[DFT-r2SCAN] orthorhombic CaCl2 [Pnnm], (010) surface, 16.2 Å film: electron affinity = 2.28 eV
[GFN1-xTB (tight binding)] Al2AsP [P4/mmm, tetragonal]: shear modulus (Hill average) = 40.09 GPa, Young's modulus (Hill average) = 104.8 GPa, energy of mixing from AlAs and AlP in the Fm-3m structure = -42.95 meV/atom, Poisson's ratio (Hill average) = 0.307, longitudinal speed of sound in a polycrystal = 6.016 km/s, transverse speed of sound in a polycrystal = 3.178 km/s
[DFT-PBE] theta-TaN [P-6m2], (11-20) surface, 5.9 Å film: work function = 4.37 eV [experiment: TaN (phase not stated): work function 4.3 eV (film, approximate, gate metal)]
[PBE+D3(BJ)] VSnS4 [P2/m, monoclinic], free-standing 2D crystal, 1 ML (remark: doubtful: the cell's symmetry or starting geometry may have kept it from a lower structure): mean distance to the nearest neighbour = 2.415 Å, height between the outermost atoms = 2.896 Å